Simulation summary

According to r2SCAN, the (001) facet of YbPtGe (ytterbium platinum germanide) [Pnma] (11.2 Å thick) has an average nearest-neighbour interatomic distance of 2.657 Å, a film thickness (nucleus to nucleus) of 10.21 Å and a minimum nearest-neighbour distance of 2.458 Å.

According to PET-OMat-S (machine-learned potential), a Sc dopant on a Ca site (Sc_Ca) (8-fold site) in intermetallic Ca4MgAg5 [P4/mmm] (1 out of 16) has a substitution energy E_sub of 0.09 eV.

According to DD-RSH-CAM, a W dopant on a Ge site (W_Ge) in β-NaFeO2-type ZnGeN2 (1 out of 8) has a calculated largest spacing between adjacent energy levels near the Fermi level of 2.288 eV, a calculated gap between the highest occupied and lowest unoccupied levels of 0.990 eV, a M_tot per cell of 2 μ_B and a maximum site-projected spin moment of 0.991 μ_B. When undoped ZnGeN2 (Pna21) is measured, the band gap is 3.4 eV (photoluminescence).

According to r2SCAN, intermetallic Nb3Mo [P4/mmm] has an average volume per atom of 17.3 Å^3/atom.

At the HSE06 level, a (11-20) film of SrRh2Zn (about 11 Å thick (on the ordered crystal's own axes)) shows a vacuum work function of 3.67 eV.

According to r2SCAN, the (001) surface of Sr2SnS3 [C2/c] (15.9 Å film) has a surface energy γ of 0.44 J m⁻².

According to HSE06, the (010) facet of Ba2ThAg2Se5 (barium thorium silver selenide) [C2/m] (8.7 Å thick) has an ionization potential (IP) of 5.21 eV.

According to AM05, the (001) facet of ZnTa2O6 (zinc tantalum oxide) [P4_2/mnm] (9.2 Å thick) has an ionization potential (IP) of 7.58 eV.

According to r²SCAN+SOC, a Cd dopant on a Mg site (Cd_Mg) in intermetallic MgRh4Zn2In [P4/mmm] (1 out of 4) has a N(E) within ~0.4 eV of EF of 0.496 states/eV per atom.

At the HSE06 level, the (100) facet of RuPd2NiGe2 (ruthenium palladium nickel germanide) [P4_2/nmc] (3.7 Å thick) shows a magnetic moment per atom of 0.23 μB/atom.

At the WC level, the (001) facet of intermetallic YZr5Zn6 [Immm] (21.2 Å thick) shows a vacuum work function of 3.36 eV.

At the PBEsol level, intermetallic RuRh2Pd [R-3m] (remark: without LO-TO splitting) shows a highest phonon wavenumber at q = 0 (without LO–TO splitting) of 251 cm^-1.

According to HSE06, the (001) facet of Pd4As (palladium arsenide) [P-42_1c] (11.3 Å thick) has a vacuum work function of 4.80 eV.

According to optB86b-vdW, Ni substituting for Au in Sr5Au2Ag [Fmmm] (1 in 8) has a N(E) within ~0.4 eV of EF of 0.645 states/eV per atom.

At the MS-B86bl level, the (10-11) facet of AlB2-type ZrB2 [P6/mmm] (12.9 Å thick) shows a N(E) within ~0.2 eV of EF of 0.204 states/eV per atom.

At the PBEsol level, the neutral Ba self-interstitial (Ba_i) in Ba2Mg3AlGe4 (barium magnesium aluminum germanide) [P-4m2] (30-atom simulation cell) shows a N(E) within ~0.4 eV of EF of 0.239 states/eV per atom.

According to r2SCAN, LaPtGe2 (lanthanum platinum germanide) [Cmcm] has a Debye characteristic temperature from elastic data of 269.9 K.

According to r2SCAN, a Mn dopant on a vanadium site (Mn_V) (site 1 of 2) in GaV4SiN2 [P-6m2] (1 out of 16) (remark: doubtful) has a length of lattice vector a of 2.897 Å, a lattice parameter c of 12.50 Å, a mean dopant-site bond length (CN = 3) of 2.064 Å and a relative change in mean atomic volume of 0.637 %.

According to PBEsol, the (001) facet of orthorhombic MnBiO3 (10.8 Å thick) has a N(E) within ~0.2 eV of EF of 0.147 states/eV per atom, a spin polarization near EF of 99.30 % and a maximum site-projected spin moment of 3.288 μ_B.

According to PBEsol, the (0001) surface of La3Co3Bi [P63/m] (8.5 Å film) has a vacuum work function of 2.94 eV.

At the HSE06 level, the neutral B self-interstitial (B_i) in NaBH3 [P-1] (60-atom supercell, referenced to the pure elements) shows a defect formation energy of 3.11 eV.

According to PET-OMAD-S (machine-learned potential), a neutral Ag-on-Sn antisite defect (Ag_Sn) (site 1 of 3) in intermetallic Sr2Ir3AgSn4 [P-4m2] (30-atom supercell, referenced to the pure elements) has a defect formation energy of 1.64 eV.

At the MACE-MPA-0 (machine-learned potential) level, intermetallic Y3NiSn5 [P-62m] (remark: doubtful: the cell is unstable against strain in DFT) shows a modulus of rigidity (Hill average) of 10.57 GPa, a Young's modulus (Voigt–Reuss–Hill average) of 30.03 GPa, a second-order elastic constant C11 of 76.81 GPa, a second-order elastic constant C12 of 73.81 GPa, a second-order elastic constant C13 of 38.74 GPa and a second-order elastic constant C33 of 109.5 GPa.

According to HSE06+D3, a two-dimensional structure of LiO2Cl [P4_2/ncm] (1L nanosheet) has an ionization potential (IP) of 6.18 eV.